Computed values

Formula & Space group & Case & Functional & Remark & Calculated E$_{gap}$ [eV] \\
\hline
Ba$_{2}$SiSe$_{5}$ & Cm & - & MVS & - & 1.4 \\
full-Heusler TiMn2Ge & Fm-3m & (110) surface, 8.2 Å film & vdW-DF-cx & doubtful & 0.0 \\